At the RPBE on rescaled r2SCAN geometries level, a pair of F atoms, each substituting for Cu, in Cu in Fm-3m (108-site supercell, 5.12 Å apart, on lattice sites 4.37 Å apart, sharing no host neighbours) (remark: the same calculation in r2SCAN missed its lab check on indium's pairs in Cu and Ag) shows an E_bind (> 0 attractive, < 0 repulsive) of 0.010 eV.